DFT results

According to r2SCAN, Mg5Ga3 in Cmmm, no. 65 has an intraband plasma frequency of 6.87 eV, an rms Fermi velocity ⟨v_F²⟩^(1/2) of 10.3 ×10⁵ m/s, a ρλ of 11.4 ×10⁻¹⁶ Ω m², a plasma frequency along the direction where it is lowest of 6.68 eV, a maximum plasma energy ħω_p of 7.16 eV and a resistivity–mean free path product along the best axis of 10.6 ×10⁻¹⁶ Ω m².

According to r2SCAN, Ti3Ta2Rh in Cmmm, no. 65 has a ρ × λ (worst axis) of 17.6 ×10⁻¹⁶ Ω m².

At the HSE06 level, RbGd2CuSeS3 in Cmcm, no. 63 shows a calculated band gap of 1.73 eV.

At the r2SCAN level, FeNi6Pd2 in C2/m shows an average net Bader charge per Fe atom of 0.66 e, an average net Bader charge per Ni atom of 0.04 e and an average net Bader charge per Pd atom of -0.44 e.

At the r2SCAN level, Zr2InS in R3m, no. 160 shows an enthalpy of formation of -1.04 eV/atom.

At the r2SCAN level, BaNiCuGe2 in I-4m2, no. 119 shows a real part of the dielectric function at 633 nm of -3.6 and an ε″(633 nm) of 11.

At the HSE06 level, CsTlRhF6 in P312, no. 149 shows a calculated smallest direct gap of 0.97 eV.

At the r²SCAN+rVV10 level, K2SrNpBr8 in P2/m, no. 10 shows a J_s of 0.077 T.

According to r2SCAN, TiRh6Ga in P4/mmm (remark: metallic, and in good metals electrons carry most of the heat) has a bulk/shear modulus ratio of 2.27, a speed of longitudinal sound waves of 5.96 km/s, a S-wave velocity V_S of 3.14 km/s, a v_m of 3.51 km/s, a Debye characteristic temperature of 435 K and a minimum phonon thermal conductivity of 1.2 W/m-K.

According to r2SCAN, Ba3Ga2ZrO8 in P-3m1, no. 164 has an average volume of barium atoms by Bader partitioning of 23.6 Å3, an average volume of gallium atoms by Bader partitioning of 8.8 Å3, an average volume of zirconium atoms by Bader partitioning of 9.8 Å3 and an average volume of oxygen atoms by Bader partitioning of 15.2 Å3.

At the r2SCAN level, La2In in Cmcm, no. 63 shows a L* (CIELAB colour) of 84, a CIELAB a* of 0.00, a colour coordinate b* of 2 and a C* of 2.

According to r2SCAN, Ni2Pt in Cm, no. 8 has a DOS(E_F) (with SOC) of 0.96 per eV per atom and a SOC-corrected cohesive energy of 4.78 eV/atom.

At the r2SCAN level, Sr3Ni2Cu4P6 in Immm shows an intraband plasma frequency of 3.68 eV, an rms Fermi velocity ⟨v_F²⟩^(1/2) of 4.87 ×10⁵ m/s, a ρλ of 18.4 ×10⁻¹⁶ Ω m², a plasma frequency along the direction where it is lowest of 3.18 eV, a maximum plasma energy ħω_p of 4.38 eV and a resistivity–mean free path product along the best axis of 12.5 ×10⁻¹⁶ Ω m².

According to r²SCAN+U, La2Cu(SeO3)4 in P21/c, no. 14 has a maximum sphere-projected spin moment of 0.70 μ_B, a mean spin splitting ⟨ΔE_s⟩ of the filled bands (topmost 1 eV) of 0.007 eV, a mean spin-splitting energy over the first 1 eV of the unoccupied bands of 0.001 eV and an energy change from the most favourable altermagnetic order to the most favourable competing order of 0.0 meV per magnetic atom.

According to r²SCAN+rVV10, SrCuCmSe3 in Cmcm, no. 63 has an enthalpy of formation of -1.74 eV/atom.

At the r2SCAN level, Ca3CoN3 in P63/m, no. 176 shows a bulk/shear modulus ratio of 1.64, a speed of longitudinal sound waves of 6.79 km/s, a S-wave velocity V_S of 3.94 km/s, a v_m of 4.37 km/s, a Debye characteristic temperature of 519 K and a minimum phonon thermal conductivity of 1.3 W/m-K.